First-principles data

Calculations on NiAs-type MoN (P63/mmc) (+3% uniaxial strain along [1-100], other dimensions held) with PBE yield an average nearest-neighbor distance of 2.193 Å, a minimum distance from N to its nearest neighbors of 2.193 Å and a longest N–neighbour distance in the first coordination sphere of 2.201 Å.

With PBEsol, we obtain for Na3SbS4 (I-43m) (+6.75% shear strain between [001] and [110]) an average nearest-neighbor distance of 2.547 Å, a minimum distance from Na to its nearest neighbors of 2.856 Å and a longest Na–neighbour distance in the first coordination sphere of 3.002 Å.